Simulation summary

r²SCAN gives interstitial H at the (011) twin boundary in MnP-type NiSi (1.51 solute atoms per nm²) (remark: not checked against measurements) a segregation energy from the same sort of site in bulk NiSi (negative if bound) (most stable site) of -0.12 eV.